* 3C-SiC, carbon–carbon defect pair (C_Si–C_Si): HSE06 (remark: shallow levels aren't counted) highest stable charge state 2 e, minimum stable defect charge q 0 e
* wurtzite GaN in P63mc, No. 186, carbon–scandium defect pair (C_Ga–Sc_Ga): HSE06 (remark: shallow levels aren't counted) highest stable charge state 2 e, minimum stable defect charge q 0 e